| Compound | Space group | Case | Theory | Result |
|---|---|---|---|---|
| orthorhombic AgCNS | - | -2% isotropic strain within the (001) plane | DFT (PBEsol) | total (electronic + ionic) dielectric constant 7 |
| Ti2RhPtGa2 | P-6m2 | - | r2SCAN meta-GGA | formation energy from the elements -0.8 eV per atom |